First-principles data

## TaON (I4_1md)
DFT-r2SCAN results
remark: signs depend on the cell's orientation
ionic contribution to the clamped EO tensor element r13: -5.40 pm/V
ionic contribution to the clamped EO tensor element r51: -4.32 pm/V
ionic contribution to the clamped EO tensor element r33: -3.71 pm/V

## CdZnSi2As4 (I-4)
DFT-r2SCAN results
remark: signs depend on the cell's orientation
ionic contribution to the clamped EO tensor element r63: 0.30 pm/V
ionic contribution to the clamped EO tensor element r41: 0.46 pm/V
ionic contribution to the clamped EO tensor element r51: 0.02 pm/V
ionic contribution to the clamped EO tensor element r13: 0.01 pm/V

## Bi2O3 (P-421c)
DFT-r2SCAN results
remark: signs depend on the cell's orientation
ionic contribution to the clamped EO tensor element r41: 1.45 pm/V
ionic contribution to the clamped EO tensor element r63: -0.18 pm/V

## paratellurite (TeO2)
DFT-r2SCAN results
remark: signs depend on the cell's orientation
ionic contribution to the clamped EO tensor element r41: -0.51 pm/V

## CaSnO2S (P4mm)
DFT-r2SCAN results
remark: signs depend on the cell's orientation
ionic contribution to the clamped EO tensor element r33: 1.74 pm/V
ionic contribution to the clamped EO tensor element r13: 0.43 pm/V
ionic contribution to the clamped EO tensor element r51: 0.55 pm/V

## Bi6TiO8(PO4)2 (C2)
DFT-r2SCAN results
remark: signs depend on the cell's orientation
ionic contribution to the clamped EO tensor element r22: -5.64 pm/V
ionic contribution to the clamped EO tensor element r32: -5.02 pm/V
ionic contribution to the clamped EO tensor element r43: -4.27 pm/V
ionic contribution to the clamped EO tensor element r61: -3.45 pm/V
ionic contribution to the clamped EO tensor element r12: -2.07 pm/V
ionic contribution to the clamped EO tensor element r63: 1.98 pm/V

## Ag2GeSiS4 (Pmn2_1)
DFT-r2SCAN results
remark: signs depend on the cell's orientation
ionic contribution to the clamped EO tensor element r51: 8.83 pm/V
ionic contribution to the clamped EO tensor element r13: 0.64 pm/V
ionic contribution to the clamped EO tensor element r42: 0.76 pm/V
ionic contribution to the clamped EO tensor element r33: 0.35 pm/V
ionic contribution to the clamped EO tensor element r23: 0.32 pm/V

## NaCaIrH6 (F-43m)
DFT-r2SCAN results
remark: signs depend on the cell's orientation
ionic contribution to the clamped EO tensor element r41: 1.93 pm/V

## RbAlSiO4 (Pna21)
DFT-r2SCAN results
remark: signs depend on the cell's orientation
ionic contribution to the clamped EO tensor element r23: -0.87 pm/V
ionic contribution to the clamped EO tensor element r42: -0.59 pm/V
ionic contribution to the clamped EO tensor element r13: 0.72 pm/V
ionic contribution to the clamped EO tensor element r33: -0.55 pm/V
ionic contribution to the clamped EO tensor element r51: 0.36 pm/V

## YAgTe2 (P-42_1m)
r2SCAN and r2SCAN+rVV10 results
remark: signs depend on the cell's orientation
ionic contribution to the clamped EO tensor element r41: 0.86 pm/V
ionic contribution to the clamped EO tensor element r63: 0.05 pm/V

## Ag2CdSiSeS3 (Cm)
DFT-r2SCAN results
remark: signs depend on the cell's orientation
ionic contribution to the clamped EO tensor element r42: 2.02 pm/V
ionic contribution to the clamped EO tensor element r51: -1.35 pm/V
ionic contribution to the clamped EO tensor element r13: -1.09 pm/V
ionic contribution to the clamped EO tensor element r23: 1.07 pm/V
ionic contribution to the clamped EO tensor element r11: -0.13 pm/V
ionic contribution to the clamped EO tensor element r31: 0.14 pm/V

## Y6Al2SiS14 (P3)
DFT-r2SCAN results
remark: signs depend on the cell's orientation
ionic contribution to the clamped EO tensor element r33: -2.20 pm/V
ionic contribution to the clamped EO tensor element r13: 1.36 pm/V
ionic contribution to the clamped EO tensor element r51: 0.40 pm/V
ionic contribution to the clamped EO tensor element r11: -0.25 pm/V
ionic contribution to the clamped EO tensor element r22: -0.26 pm/V
ionic contribution to the clamped EO tensor element r41: 0.06 pm/V

## Te2SeO7 (Pmn21)
r2SCAN and r2SCAN+rVV10 results
remark: signs depend on the cell's orientation
ionic contribution to the clamped EO tensor element r33: 5.28 pm/V
ionic contribution to the clamped EO tensor element r51: 4.48 pm/V
ionic contribution to the clamped EO tensor element r23: -1.83 pm/V
ionic contribution to the clamped EO tensor element r13: 0.69 pm/V
ionic contribution to the clamped EO tensor element r42: -1.08 pm/V

## GaTe (R3m)
r2SCAN and r2SCAN+rVV10 results
remark: signs depend on the cell's orientation
ionic contribution to the clamped EO tensor element r22: 0.15 pm/V
ionic contribution to the clamped EO tensor element r33: 0.29 pm/V
ionic contribution to the clamped EO tensor element r51: 0.06 pm/V
ionic contribution to the clamped EO tensor element r13: 0.06 pm/V

## MoSeS (P-6m2)
r2SCAN and r2SCAN+rVV10 results
remark: signs depend on the cell's orientation
ionic contribution to the clamped EO tensor element r22: 0.00 pm/V

## RbGeIO6 (P312)
DFT-r2SCAN results
remark: signs depend on the cell's orientation
ionic contribution to the clamped EO tensor element r22: 0.07 pm/V
ionic contribution to the clamped EO tensor element r41: 0.07 pm/V